| compound | space group | system | functional | remark | result |
|---|---|---|---|---|---|
| orthorhombic gallium sesquisulfide (Ga2S3) | Cmc21 | 2D slab, 1 ML | DFT-LDA | - | electron affinity 4.8 eV |
| rhombohedral Mn2Se3 | R-3 | - | mBEEF | - | net moment 1.4 μB/atom |
| hexagonal Zr4SnC2Sb(11-20) slab | P-6m2 | 5.1 Å thick | MS0 | doubtful | density of states within about 0.2 eV of the Fermi level 0.552 states/eV per atom |
| tetragonal GaAl2AsSb2(100) slab | I-4m2 | 6.4 Å thick | PET-OMAD-S+D3(BJ) (machine-learned potential) | - | surface energy 0.9 J/m2 |